Calculations on a vacancy of Si next to a vacancy of Si in diamond cubic Si in Fd-3m (charge -1, spin 1/2, about Cs symmetry, nucleus: Si with 3 Si at 2.34 to 2.35 Å, with the most spin) with PBEsol on HSE06 geometries (remark: the ground state is unsure; may not be the lowest state of this charge; another electronic state than HSE06's; may be spin-contaminated; not the lowest state that a search found; the isotropic part lacks core polarization) yield an isotropic ²⁹Si hyperfine coupling a of -6.59 MHz and an axial ²⁹Si hyperfine coupling b (A∥ = a + 2b) of -0.93 MHz.